Relaxed structures from a DFT study of these cases:
- HfCl4 adsorbed on a full inhibitor layer of (dimethylamino)trimethylsilane (bound by SiMe3(NMe2) → SiC3H9* + C2H6N*; 0.7 per nm²) on dried amorphous SiO2, with strained, exposed Si and 1.4 free OH per nm²
- the reaction O-H* + HfCl4 → O-HfCl3* + HCl at a full inhibitor layer of (dimethylamino)trimethylsilane (bound by SiMe3(NMe2) → SiC3H9* + C2H6N*; 0.7 per nm²) on dried amorphous SiO2, with strained, exposed Si and 1.4 free OH per nm²
- the reaction HfCl4 → HfCl3* + Cl* at a full inhibitor layer of (dimethylamino)trimethylsilane (bound by SiMe3(NMe2) → SiC3H9* + C2H6N*; 0.7 per nm²) on dried amorphous SiO2, with strained, exposed Si and 1.4 free OH per nm²
- the reaction O-[C3H9Si]* + HfCl4 → O-HfCl3* + [C3H9Si]Cl at a full inhibitor layer of (dimethylamino)trimethylsilane (bound by SiMe3(NMe2) → SiC3H9* + C2H6N*; 0.7 per nm²) on dried amorphous SiO2, with strained, exposed Si and 1.4 free OH per nm²

They can include metastable forms and reference structures, such as a clean host or a free molecule. Learned potentials proposed many of the starting structures, and made any amorphous part.

A slab (C5Cl4H23HfNO58Si30), relaxed in r2SCAN+rVV10 with the first 34 atoms held:
122
Lattice="12.0481 0 0 -0.1842 12.0409 0 0 0 27.5" pbc="T T F"
H 6.495 8.504 6
H 1.397 2.37 6.221
H 5.891 4.253 6.189
H 11.44 11.547 6.235
O 0.269 11.591 6.618
O 0.771 2.226 6.933
O 8.161 3.645 7.092
H 10.633 4.226 7.212
Si 6.606 3.958 7.436
Si 6.571 8.685 7.449
Si 0.771 0.764 7.654
O 7.192 10.182 7.743
H 2.94 4.14 7.884
Si 9.444 3.98 8.027
O 5.941 2.668 8.148
O 7.549 7.546 8.092
O 5.076 8.57 8.086
O 2.237 0.405 8.21
O 6.488 5.182 8.481
O 9.145 0.083 8.704
O 11.695 0.874 8.784
O 9.067 5.368 8.81
O 3.884 10.753 8.875
O 9.703 2.679 8.951
Si 7.654 6.183 8.968
Si 7.948 10.878 9
Si 3.326 0.06 9.347
Si 10.2 1.178 9.301
Si 4.285 9.267 9.312
O 8.806 9.659 9.647
O 2.968 8.441 9.835
O 6.863 11.426 10.101
O 5.329 9.28 10.562
O 2.308 11.819 10.685
Si 3.11 4.313 9.325
O 3.226 5.905 9.465
Si 5.381 2.475 9.63
O 4.477 1.145 9.661
O 4.437 3.709 10.026
O 1.873 3.662 10.137
O 6.709 2.543 10.525
O 7.341 6.396 10.547
Si 2.891 7.02 10.551
O 10.425 1.134 10.898
O 1.389 6.716 11.094
Si 9.073 9.458 11.261
O 11.778 3.355 11.446
Si 1.337 3.351 11.627
O 10.529 10.039 11.601
O 9.126 3.232 11.717
O 4.054 7.124 11.682
Si 7.086 11.572 11.723
Si 7.709 2.435 11.76
O 8.954 7.936 11.798
O 8.123 0.883 11.925
Si 10.539 2.424 11.875
Si 7.657 6.974 12.025
Si 4.993 8.438 11.968
Si 1.934 0.298 12.101
O 7.976 10.293 12.116
O 1.935 1.937 12.174
O 0.238 11.843 12.267
O 6.389 7.861 12.543
O 1.688 4.615 12.627
Si 1.102 6.148 12.578
Si 11.291 10.725 12.843
O 5.86 11.749 12.784
O 4.189 9.39 13.001
O 6.907 2.887 13.064
O 7.96 5.822 13.133
O 11.596 6.104 13.088
O 2.607 11.589 13.239
O 10.858 2.008 13.4
O 1.785 7.288 13.522
O 0.072 9.519 13.542
O 10.272 11.485 13.86
Si 3.369 10.38 14.004
Si 1.039 8.496 14.336
Si 5.848 11.867 14.448
Si 10.245 0.943 14.485
Si 7.412 2.423 14.534
O 8.719 1.484 14.645
Si 8.214 5.452 14.709
Si 11.316 6.221 14.698
H 0.3 4.202 14.787
H 8.82 8.661 14.837
O 2.278 9.455 14.839
O 4.439 11.185 14.927
O 6.206 1.389 14.98
O 9.788 5.843 15.011
O 7.055 10.991 15.015
O 7.837 3.9 15.14
O 0.225 4.994 15.346
O -0.049 7.609 15.251
Cl 2.029 2.757 15.67
O 7.357 6.421 15.673
C 8.979 9.104 15.824
H 9.852 9.755 15.762
H -0.147 11.248 15.791
H 5.65 8.475 15.916
N 10.974 0.98 16.002
H 6.483 6.142 15.954
Si 7.48 10.075 16.335
Cl 3.138 6.362 16.428
H 10.11 2.844 16.484
H 9.196 8.299 16.527
C 11.691 12.014 16.536
H 0.779 0.425 16.836
C 6.018 9.015 16.792
C 10.721 2.06 16.936
Hf 1.696 4.657 17.064
H 5.2 9.624 17.181
H 11.668 2.512 17.264
H 11.253 11.522 17.414
H 8.716 11.914 17.397
H 6.288 8.279 17.553
C 7.908 11.25 17.716
H 10.209 1.707 17.839
H 7.053 11.87 17.996
Cl 11.921 5.529 18.261
H 8.241 10.718 18.61
Cl 2.805 3.738 18.886

A slab (C5Cl4H23HfNO58Si30), relaxed in r2SCAN+rVV10 with the first 34 atoms held:
122
Lattice="12.0481 0 0 -0.1842 12.0409 0 0 0 27.5" pbc="T T F"
H 6.495 8.504 6
H 1.397 2.37 6.221
H 5.891 4.253 6.189
H 11.44 11.547 6.235
O 0.269 11.591 6.618
O 0.771 2.226 6.933
O 8.161 3.645 7.092
H 10.633 4.226 7.212
Si 6.606 3.958 7.436
Si 6.571 8.685 7.449
Si 0.771 0.764 7.654
O 7.192 10.182 7.743
H 2.94 4.14 7.884
Si 9.444 3.98 8.027
O 5.941 2.668 8.148
O 7.549 7.546 8.092
O 5.076 8.57 8.086
O 2.237 0.405 8.21
O 6.488 5.182 8.481
O 9.145 0.083 8.704
O 11.695 0.874 8.784
O 9.067 5.368 8.81
O 3.884 10.753 8.875
O 9.703 2.679 8.951
Si 7.654 6.183 8.968
Si 7.948 10.878 9
Si 3.326 0.06 9.347
Si 10.2 1.178 9.301
Si 4.285 9.267 9.312
O 8.806 9.659 9.647
O 2.968 8.441 9.835
O 6.863 11.426 10.101
O 5.329 9.28 10.562
O 2.308 11.819 10.685
Si 3.104 4.313 9.326
O 3.22 5.905 9.468
Si 5.379 2.477 9.63
O 4.478 1.144 9.661
O 4.431 3.708 10.024
O 1.866 3.664 10.139
O 6.704 2.551 10.529
O 7.34 6.398 10.547
Si 2.892 7.021 10.555
O 10.425 1.134 10.897
O 1.395 6.718 11.107
Si 9.077 9.46 11.259
O 11.778 3.351 11.458
Si 1.337 3.351 11.632
O 10.535 10.038 11.592
O 9.126 3.232 11.716
O 4.06 7.125 11.681
Si 7.089 11.575 11.722
Si 7.707 2.439 11.762
O 8.955 7.939 11.798
O 8.122 0.886 11.917
Si 10.537 2.42 11.879
Si 7.659 6.975 12.025
Si 4.996 8.439 11.969
Si 1.936 0.301 12.101
O 7.983 10.298 12.117
O 1.939 1.938 12.177
O 0.239 11.847 12.265
O 6.395 7.869 12.548
O 1.693 4.611 12.634
Si 1.11 6.144 12.59
Si 11.299 10.72 12.835
O 5.865 11.748 12.787
O 4.192 9.391 13.004
O 6.909 2.883 13.07
O 7.964 5.834 13.138
O 11.603 6.099 13.094
O 2.609 11.59 13.237
O 10.849 1.993 13.402
O 1.793 7.278 13.542
O 0.089 9.515 13.522
O 10.277 11.466 13.858
Si 3.368 10.382 14.004
Si 1.042 8.494 14.338
Si 5.844 11.874 14.449
Si 10.242 0.924 14.486
Si 7.423 2.417 14.538
O 8.711 1.447 14.642
Si 8.211 5.438 14.713
Si 11.314 6.226 14.702
H 0.365 4.233 14.82
H 8.782 8.629 14.784
O 2.278 9.459 14.841
O 4.438 11.187 14.928
O 6.209 1.389 14.985
O 9.784 5.856 15.011
O 7.045 10.987 15.023
O 7.895 3.878 15.131
O -0.067 7.628 15.245
O 0.229 5.021 15.373
O 7.231 6.253 15.696
H 7.22 7.211 15.68
H 9.804 9.708 15.709
Cl 2.051 2.836 15.822
C 8.932 9.056 15.782
H -0.14 11.233 15.772
H 5.567 8.465 15.885
N 10.967 0.953 16.004
Si 7.453 10.051 16.323
H 10.053 2.783 16.525
H 9.181 8.251 16.477
C 11.705 11.998 16.521
Cl 2.967 6.51 16.623
H 0.794 0.416 16.804
C 5.983 8.983 16.754
C 10.69 2.011 16.958
Hf 1.592 4.737 17.187
H 5.179 9.607 17.152
H 11.623 2.484 17.288
H 11.288 11.502 17.407
H 8.734 11.817 17.441
H 6.219 8.231 17.511
C 7.909 11.165 17.737
H 10.194 1.623 17.857
H 7.069 11.797 18.035
Cl 11.703 5.527 18.258
H 8.225 10.595 18.614
Cl 2.628 3.874 19.077

A slab (C5H23NO58Si30), relaxed in r2SCAN+rVV10 with the first 34 atoms held:
117
Lattice="12.0481 0 0 -0.1842 12.0409 0 0 0 27.5" pbc="T T F"
H 6.495 8.504 6
H 1.397 2.37 6.221
H 5.891 4.253 6.189
H 11.44 11.547 6.235
O 0.269 11.591 6.618
O 0.771 2.226 6.933
O 8.161 3.645 7.092
H 10.633 4.226 7.212
Si 6.606 3.958 7.436
Si 6.571 8.685 7.449
Si 0.771 0.764 7.654
O 7.192 10.182 7.743
H 2.94 4.14 7.884
Si 9.444 3.98 8.027
O 5.941 2.668 8.148
O 7.549 7.546 8.092
O 5.076 8.57 8.086
O 2.237 0.405 8.21
O 6.488 5.182 8.481
O 9.145 0.083 8.704
O 11.695 0.874 8.784
O 9.067 5.368 8.81
O 3.884 10.753 8.875
O 9.703 2.679 8.951
Si 7.654 6.183 8.968
Si 7.948 10.878 9
Si 3.326 0.06 9.347
Si 10.2 1.178 9.301
Si 4.285 9.267 9.312
O 8.806 9.659 9.647
O 2.968 8.441 9.835
O 6.863 11.426 10.101
O 5.329 9.28 10.562
O 2.308 11.819 10.685
Si 3.097 4.311 9.33
O 3.173 5.902 9.493
Si 5.376 2.482 9.629
O 4.472 1.151 9.663
O 4.438 3.723 10.02
O 1.875 3.624 10.133
O 6.701 2.544 10.533
O 7.338 6.399 10.546
Si 2.871 7.03 10.578
O 10.43 1.14 10.895
O 1.388 6.746 11.174
Si 9.076 9.455 11.26
O 11.79 3.365 11.46
Si 1.35 3.351 11.637
O 10.533 10.034 11.591
O 9.129 3.238 11.706
O 4.056 7.131 11.688
Si 7.094 11.575 11.721
Si 7.715 2.437 11.755
O 8.953 7.935 11.799
O 8.131 0.885 11.922
Si 10.546 2.434 11.867
Si 7.656 6.973 12.024
Si 4.996 8.441 11.969
Si 1.935 0.299 12.1
O 7.982 10.296 12.117
O 1.94 1.935 12.195
O 0.236 11.851 12.259
O 6.392 7.866 12.546
O 1.746 4.605 12.622
Si 1.135 6.127 12.654
Si 11.308 10.713 12.826
O 5.87 11.755 12.786
O 4.198 9.398 13.006
O 6.928 2.88 13.071
O 7.947 5.815 13.126
O 11.647 6.064 13.187
O 2.607 11.592 13.242
O 10.848 1.993 13.386
O 0.125 9.517 13.493
O 1.83 7.261 13.607
O 10.288 11.46 13.858
Si 3.373 10.386 14.006
Si 1.049 8.497 14.348
Si 5.857 11.872 14.447
Si 10.258 0.923 14.468
Si 7.44 2.421 14.539
O 8.736 1.463 14.673
Si 8.228 5.463 14.703
Si 11.347 6.216 14.802
H 8.868 8.692 14.899
O 2.288 9.468 14.855
O 4.444 11.199 14.927
O 6.225 1.392 14.989
O 9.77 5.898 15.017
O 7.059 10.989 15.017
O 7.868 3.899 15.139
O -0.06 7.674 15.265
H -0.063 4.209 15.531
O 0.168 5.134 15.648
O 7.337 6.412 15.668
H -0.06 11.27 15.702
H 6.432 6.155 15.847
H 9.881 9.78 15.849
C 9 9.138 15.888
N 11.031 0.974 15.966
H 5.674 8.505 15.971
C 0.029 0.064 16.395
Si 7.495 10.115 16.358
H 1.002 0.568 16.459
H 10.078 2.772 16.512
H 9.193 8.329 16.595
C 6.042 9.052 16.842
C 10.83 2.076 16.889
H 11.764 2.629 17.063
H 5.221 9.66 17.228
H 11.662 11.694 17.385
H 8.735 11.967 17.401
H 6.322 8.324 17.606
C 7.905 11.328 17.714
H 10.487 1.715 17.867
H 7.052 11.97 17.948
H 8.2 10.816 18.633

A slab (C5H23NO58Si30), relaxed in r2SCAN+rVV10 with the first 34 atoms held:
117
Lattice="12.0481 0 0 -0.1842 12.0409 0 0 0 27.5" pbc="T T F"
H 6.495 8.504 6
H 1.397 2.37 6.221
H 5.891 4.253 6.189
H 11.44 11.547 6.235
O 0.269 11.591 6.618
O 0.771 2.226 6.933
O 8.161 3.645 7.092
H 10.633 4.226 7.212
Si 6.606 3.958 7.436
Si 6.571 8.685 7.449
Si 0.771 0.764 7.654
O 7.192 10.182 7.743
H 2.94 4.14 7.884
Si 9.444 3.98 8.027
O 5.941 2.668 8.148
O 7.549 7.546 8.092
O 5.076 8.57 8.086
O 2.237 0.405 8.21
O 6.488 5.182 8.481
O 9.145 0.083 8.704
O 11.695 0.874 8.784
O 9.067 5.368 8.81
O 3.884 10.753 8.875
O 9.703 2.679 8.951
Si 7.654 6.183 8.968
Si 7.948 10.878 9
Si 3.326 0.06 9.347
Si 10.2 1.178 9.301
Si 4.285 9.267 9.312
O 8.806 9.659 9.647
O 2.968 8.441 9.835
O 6.863 11.426 10.101
O 5.329 9.28 10.562
O 2.308 11.819 10.685
Si 3.094 4.31 9.33
O 3.17 5.902 9.494
Si 5.375 2.483 9.63
O 4.472 1.15 9.663
O 4.436 3.723 10.019
O 1.872 3.622 10.132
O 6.699 2.548 10.535
O 7.338 6.4 10.545
Si 2.871 7.03 10.58
O 10.43 1.14 10.895
O 1.39 6.748 11.179
Si 9.077 9.457 11.259
O 11.79 3.363 11.463
Si 1.35 3.351 11.638
O 10.535 10.035 11.589
O 9.129 3.239 11.706
O 4.06 7.131 11.686
Si 7.094 11.577 11.72
Si 7.714 2.439 11.757
O 8.954 7.938 11.798
O 8.131 0.887 11.918
Si 10.545 2.433 11.868
Si 7.658 6.974 12.023
Si 4.998 8.441 11.97
Si 1.936 0.3 12.1
O 7.984 10.299 12.118
O 1.942 1.934 12.195
O 0.237 11.852 12.259
O 6.397 7.872 12.549
O 1.749 4.604 12.621
Si 1.138 6.124 12.658
Si 11.313 10.71 12.825
O 5.871 11.756 12.786
O 4.2 9.398 13.008
O 6.929 2.877 13.076
O 7.955 5.827 13.131
O 11.651 6.058 13.192
O 2.607 11.592 13.241
O 10.844 1.988 13.386
O 0.128 9.513 13.489
O 1.833 7.259 13.61
O 10.293 11.452 13.862
Si 3.371 10.385 14.006
Si 1.051 8.494 14.348
Si 5.851 11.879 14.445
Si 10.257 0.917 14.467
Si 7.446 2.418 14.542
O 8.73 1.438 14.669
Si 8.218 5.451 14.708
Si 11.344 6.214 14.805
H 8.803 8.649 14.806
O 2.287 9.469 14.855
O 4.442 11.199 14.928
O 6.226 1.392 14.992
O 9.765 5.908 15.019
O 7.05 10.987 15.018
O 7.917 3.881 15.133
O -0.065 7.677 15.264
H 11.96 4.213 15.572
O 0.159 5.137 15.662
O 7.208 6.251 15.681
H 7.215 7.21 15.669
H 9.84 9.714 15.728
H -0.035 11.288 15.693
C 8.955 9.079 15.801
N 11.027 0.971 15.968
H 5.595 8.504 15.996
Si 7.492 10.096 16.335
C 0.031 0.068 16.398
H 0.996 0.584 16.483
H 10.059 2.761 16.515
H 9.188 8.271 16.498
C 6.035 9.044 16.84
C 10.811 2.067 16.895
H 11.74 2.622 17.081
H 5.242 9.678 17.245
H 11.657 11.678 17.378
H 8.812 11.884 17.37
H 6.298 8.311 17.607
C 7.981 11.257 17.703
H 10.46 1.698 17.868
H 7.154 11.912 17.987
H 8.301 10.714 18.595

A slab (C5Cl4H23HfNO58Si30), relaxed in r2SCAN+rVV10 with the first 34 atoms held:
122
Lattice="12.0481 0 0 -0.1842 12.0409 0 0 0 27.5" pbc="T T F"
H 6.495 8.504 6
H 1.397 2.37 6.221
H 5.891 4.253 6.189
H 11.44 11.547 6.235
O 0.269 11.591 6.618
O 0.771 2.226 6.933
O 8.161 3.645 7.092
H 10.633 4.226 7.212
Si 6.606 3.958 7.436
Si 6.571 8.685 7.449
Si 0.771 0.764 7.654
O 7.192 10.182 7.743
H 2.94 4.14 7.884
Si 9.444 3.98 8.027
O 5.941 2.668 8.148
O 7.549 7.546 8.092
O 5.076 8.57 8.086
O 2.237 0.405 8.21
O 6.488 5.182 8.481
O 9.145 0.083 8.704
O 11.695 0.874 8.784
O 9.067 5.368 8.81
O 3.884 10.753 8.875
O 9.703 2.679 8.951
Si 7.654 6.183 8.968
Si 7.948 10.878 9
Si 3.326 0.06 9.347
Si 10.2 1.178 9.301
Si 4.285 9.267 9.312
O 8.806 9.659 9.647
O 2.968 8.441 9.835
O 6.863 11.426 10.101
O 5.329 9.28 10.562
O 2.308 11.819 10.685
Si 3.062 4.324 9.346
Si 5.358 2.492 9.622
O 3.075 5.909 9.574
O 4.461 1.159 9.66
O 4.418 3.736 10.006
O 1.845 3.647 10.164
O 6.682 2.535 10.523
O 7.264 6.398 10.525
Si 2.837 7.067 10.645
O 10.443 1.147 10.893
O 1.379 6.883 11.334
Si 9.11 9.404 11.258
O 11.733 3.414 11.453
Si 7.697 2.409 11.74
O 9.089 3.239 11.683
Si 1.288 3.398 11.661
O 4.041 7.155 11.734
O 8.916 7.866 11.745
O 10.573 9.93 11.686
Si 7.141 11.538 11.718
O 8.148 0.868 11.896
Si 10.512 2.452 11.857
Si 7.574 6.966 12.003
Si 4.99 8.47 11.961
Si 1.941 0.326 12.103
O 8.043 10.273 12.108
O 1.859 1.962 12.189
O 0.286 11.771 12.326
O 6.385 7.929 12.547
O 1.643 4.661 12.669
Si 1.025 6.186 12.757
O 5.974 11.652 12.843
O 4.188 9.488 12.902
Si 11.307 10.685 12.921
O 6.886 2.808 13.05
O 7.685 5.754 13.083
O 11.476 6.009 13.074
O 2.731 11.75 13.235
O 10.814 2.003 13.367
O 0.094 9.541 13.717
O 1.547 7.243 13.882
Si 3.465 10.491 13.94
O 10.256 11.494 13.878
Si 10.213 0.969 14.474
Si 7.292 2.337 14.546
Si 10.678 6.07 14.473
Si 5.953 11.765 14.495
O 9.531 4.966 14.643
Si 7.904 5.21 14.61
Si 1.146 8.672 14.591
O 8.689 1.524 14.68
Cl 9.844 7.889 14.749
O 2.447 9.593 14.801
O 6.148 1.287 14.988
O 4.544 11.122 14.954
O 7.341 3.804 15.24
O 7.163 10.97 15.184
O 7.316 6.359 15.578
O 11.74 5.769 15.727
H 0.008 11.437 15.703
N 11.001 1.077 15.961
H 11.706 4.852 16.038
O 0.555 8.331 16.049
H 9.79 10.33 16.145
H 1.051 0.869 16.197
C 0.124 0.293 16.317
H 9.971 2.834 16.501
H 7.155 6.118 16.493
H 6.469 8.39 16.487
C 10.826 2.234 16.817
H 11.729 2.87 16.816
Si 7.413 10.627 16.808
C 9.222 10.253 17.071
C 6.33 9.177 17.23
H 5.275 9.457 17.236
H -0.122 12.008 17.361
H 9.354 9.247 17.473
H 7.746 0.944 17.567
Hf 0.166 7.198 17.556
H 6.078 0.366 17.686
C 7.123 0.081 17.819
H 9.658 10.957 17.783
H 10.662 1.93 17.858
Cl 1.737 5.525 18.006
Cl 10.023 6.554 18.168
H 6.582 8.771 18.213
H 7.093 11.906 18.88
Cl 0.606 8.727 19.257

A slab (C5Cl4H23HfNO58Si30), relaxed in r2SCAN+rVV10 with the first 34 atoms held:
122
Lattice="12.0481 0 0 -0.1842 12.0409 0 0 0 27.5" pbc="T T F"
H 6.495 8.504 6
H 1.397 2.37 6.221
H 5.891 4.253 6.189
H 11.44 11.547 6.235
O 0.269 11.591 6.618
O 0.771 2.226 6.933
O 8.161 3.645 7.092
H 10.633 4.226 7.212
Si 6.606 3.958 7.436
Si 6.571 8.685 7.449
Si 0.771 0.764 7.654
O 7.192 10.182 7.743
H 2.94 4.14 7.884
Si 9.444 3.98 8.027
O 5.941 2.668 8.148
O 7.549 7.546 8.092
O 5.076 8.57 8.086
O 2.237 0.405 8.21
O 6.488 5.182 8.481
O 9.145 0.083 8.704
O 11.695 0.874 8.784
O 9.067 5.368 8.81
O 3.884 10.753 8.875
O 9.703 2.679 8.951
Si 7.654 6.183 8.968
Si 7.948 10.878 9
Si 3.326 0.06 9.347
Si 10.2 1.178 9.301
Si 4.285 9.267 9.312
O 8.806 9.659 9.647
O 2.968 8.441 9.835
O 6.863 11.426 10.101
O 5.329 9.28 10.562
O 2.308 11.819 10.685
Si 3.062 4.324 9.346
Si 5.359 2.492 9.623
O 3.074 5.91 9.569
O 4.461 1.159 9.66
O 4.419 3.736 10.008
O 1.844 3.647 10.164
O 6.684 2.535 10.523
O 7.264 6.398 10.525
Si 2.839 7.066 10.643
O 10.444 1.146 10.893
O 1.381 6.882 11.331
Si 9.11 9.403 11.258
O 11.731 3.413 11.453
Si 7.697 2.406 11.74
O 9.089 3.238 11.689
Si 1.286 3.398 11.661
O 4.043 7.152 11.731
O 8.915 7.866 11.746
O 10.574 9.929 11.685
Si 7.14 11.535 11.718
O 8.147 0.865 11.898
Si 10.513 2.449 11.86
Si 7.573 6.966 12.004
Si 4.989 8.469 11.961
Si 1.941 0.326 12.103
O 8.043 10.272 12.108
O 1.858 1.962 12.188
O 0.285 11.769 12.327
O 6.384 7.93 12.548
O 1.642 4.66 12.669
Si 1.026 6.187 12.755
O 5.973 11.646 12.843
O 4.183 9.484 12.902
Si 11.308 10.681 12.922
O 6.884 2.805 13.05
O 7.683 5.754 13.084
O 11.475 6.015 13.068
O 2.731 11.75 13.235
O 10.817 1.999 13.368
O 0.095 9.537 13.715
O 1.553 7.242 13.878
Si 3.464 10.49 13.94
O 10.256 11.488 13.882
Si 10.216 0.964 14.475
Si 7.294 2.333 14.545
Si 10.681 6.068 14.47
Si 5.954 11.759 14.495
O 9.534 4.964 14.638
Si 7.906 5.207 14.609
Si 1.147 8.67 14.591
O 8.692 1.524 14.679
Cl 9.845 7.884 14.76
O 2.447 9.593 14.803
O 6.153 1.28 14.99
O 4.544 11.12 14.953
O 7.343 3.8 15.238
O 7.161 10.96 15.184
O 7.321 6.352 15.584
O 11.754 5.76 15.712
H -0.054 11.379 15.753
N 11.006 1.072 15.962
H 11.746 4.836 16.004
O 0.56 8.324 16.048
H 1.05 0.792 16.2
H 9.777 10.34 16.173
C 0.101 0.255 16.339
H 10.044 2.883 16.443
H 7.139 6.1 16.492
H 6.457 8.372 16.491
C 10.868 2.256 16.789
H 11.798 2.852 16.786
Si 7.394 10.613 16.813
C 9.199 10.232 17.091
C 6.298 9.169 17.22
H 5.243 9.452 17.187
H -0.155 12.005 17.393
Hf 0.234 7.162 17.548
H 9.333 9.213 17.46
H 7.731 0.929 17.58
H 6.057 0.362 17.669
C 7.098 0.069 17.819
H 10.674 1.988 17.834
H 9.624 10.915 17.83
Cl 1.804 5.466 17.91
Cl 10.099 6.541 18.204
H 6.515 8.775 18.216
H 7.048 11.891 18.882
Cl 0.758 8.647 19.263

A slab (C5H23NO58Si30), relaxed in r2SCAN+rVV10 with the first 34 atoms held:
117
Lattice="12.0481 0 0 -0.1842 12.0409 0 0 0 27.5" pbc="T T F"
H 6.495 8.504 6
H 1.397 2.37 6.221
H 5.891 4.253 6.189
H 11.44 11.547 6.235
O 0.269 11.591 6.618
O 0.771 2.226 6.933
O 8.161 3.645 7.092
H 10.633 4.226 7.212
Si 6.606 3.958 7.436
Si 6.571 8.685 7.449
Si 0.771 0.764 7.654
O 7.192 10.182 7.743
H 2.94 4.14 7.884
Si 9.444 3.98 8.027
O 5.941 2.668 8.148
O 7.549 7.546 8.092
O 5.076 8.57 8.086
O 2.237 0.405 8.21
O 6.488 5.182 8.481
O 9.145 0.083 8.704
O 11.695 0.874 8.784
O 9.067 5.368 8.81
O 3.884 10.753 8.875
O 9.703 2.679 8.951
Si 7.654 6.183 8.968
Si 7.948 10.878 9
Si 3.326 0.06 9.347
Si 10.2 1.178 9.301
Si 4.285 9.267 9.312
O 8.806 9.659 9.647
O 2.968 8.441 9.835
O 6.863 11.426 10.101
O 5.329 9.28 10.562
O 2.308 11.819 10.685
Si 3.097 4.311 9.33
O 3.173 5.902 9.495
Si 5.376 2.482 9.629
O 4.472 1.151 9.663
O 4.438 3.723 10.02
O 1.875 3.624 10.133
O 6.701 2.544 10.532
O 7.338 6.4 10.545
Si 2.87 7.031 10.579
O 10.43 1.14 10.895
O 1.387 6.747 11.176
Si 9.075 9.456 11.26
O 11.79 3.365 11.459
Si 1.35 3.352 11.637
O 10.533 10.035 11.591
O 9.13 3.238 11.706
O 4.055 7.132 11.689
Si 7.093 11.575 11.721
Si 7.716 2.437 11.755
O 8.953 7.935 11.799
O 8.132 0.885 11.921
Si 10.546 2.433 11.867
Si 7.657 6.973 12.023
Si 4.997 8.442 11.969
Si 1.935 0.3 12.1
O 7.981 10.295 12.117
O 1.941 1.935 12.195
O 0.237 11.852 12.258
O 6.392 7.864 12.547
O 1.746 4.605 12.623
Si 1.134 6.127 12.655
Si 11.309 10.713 12.827
O 5.87 11.756 12.786
O 4.2 9.398 13.007
O 6.927 2.88 13.07
O 7.948 5.812 13.122
O 11.647 6.064 13.191
O 2.607 11.592 13.242
O 10.849 1.993 13.386
O 0.126 9.518 13.493
O 1.83 7.262 13.608
O 10.289 11.461 13.858
Si 3.374 10.387 14.007
Si 1.049 8.498 14.348
Si 5.858 11.875 14.447
Si 10.258 0.924 14.468
Si 7.44 2.423 14.539
O 8.736 1.464 14.672
Si 8.229 5.466 14.7
Si 11.347 6.217 14.805
H 8.874 8.696 14.902
O 2.289 9.469 14.855
O 4.445 11.2 14.928
O 6.225 1.394 14.989
O 9.769 5.9 15.021
O 7.06 10.992 15.017
O 7.872 3.901 15.135
O -0.06 7.676 15.266
H 11.979 4.212 15.545
O 0.166 5.137 15.654
H 6.403 6.235 15.745
O 7.34 6.419 15.662
H -0.05 11.28 15.698
C 9.002 9.143 15.892
H 9.881 9.788 15.854
N 11.03 0.976 15.967
H 5.661 8.523 15.953
C 0.027 0.066 16.398
Si 7.493 10.116 16.357
H 0.996 0.574 16.477
H 10.071 2.771 16.514
H 9.195 8.335 16.599
C 6.039 9.05 16.832
C 10.822 2.075 16.893
H 11.754 2.627 17.073
H 5.223 9.654 17.235
H 11.652 11.685 17.382
H 8.726 11.966 17.41
H 6.32 8.305 17.579
C 7.895 11.326 17.717
H 10.474 1.71 17.868
H 7.041 11.967 17.949
H 8.186 10.812 18.637
